Simulation summary

hybrid DFT (HSE06) predicts that the scandium zirconium nitride ScZr2N3 in P-3m1 (remark: doubtful: it includes the strain energy of another functional's geometry) has a heat of formation of -1.9 eV/atom.
DFT (PBEsol) predicts that Mg6TeSe5 in C2/m has a heat of formation of -1.2 eV/atom.
MACE-MPA-0 (machine-learned potential) predicts that the copper hafnium selenide Cu2HfSe3 in C2/m has a heat of formation of -0.7 eV/atom.
r2SCAN+D3(BJ)-ATM predicts that Zn2GeO4 in R-3 (remark: doubtful: it includes the strain energy of another functional's geometry) has a heat of formation of -1.8 eV/atom.
DFT-LDA predicts that CaAl2Si2-type BaMg2As2 in P-3m1 (remark: doubtful: it includes the strain energy of another functional's geometry) has a heat of formation of -1.0 eV/atom.
DFT (PBEsol) gives the Ca-Cu-Bi compound CaCuBi in Pnma a heat of formation of -0.5 eV/atom.
r2SCAN+SOC predicts that the tantalum tungsten selenide Ta4WSe10 in Cm (remark: doubtful: it includes the strain energy of another functional's geometry) has a heat of formation of -0.9 eV/atom.
SevenNet-l3i5 (machine-learned potential) predicts that YNi4Ga2Al in R-3m has a heat of formation of -0.6 eV/atom.
vdW-DF-cx predicts that Hg3STe2 in Imm2 (remark: doubtful: it includes the strain energy of another functional's geometry) has a heat of formation of -0.1 eV/atom.
PET-OMAD-S (machine-learned potential) gives MgAg3ZnGa in P21/m a heat of formation of -0.1 eV/atom.
r2SCAN+D4 gives the cesium potassium sodium sulfide Cs6KNaS4 in I-42m (remark: doubtful: it includes the strain energy of another functional's geometry) a heat of formation of -1.2 eV/atom.
hybrid DFT (HSE06) predicts that Sr3Zn3SiGe2 in R32 has a heat of formation of -0.5 eV/atom.
DFT (PBEsol) gives Ba2CaCdTi2Se8 in Pm a heat of formation of -1.3 eV/atom.
DFT (PBEsol) gives the Ta-Nb-W compound Ta3Nb3W in Cm a heat of formation of 0.0 eV/atom.
DFT (PBEsol) gives the barium iridium bismuth oxide Ba2IrBiO6 in P-1 a heat of formation of -1.8 eV/atom.
SevenNet-0 (machine-learned potential) predicts that the strontium hafnium titanium oxide Sr4HfTi3O11 in Pm has a heat of formation of -3.1 eV/atom.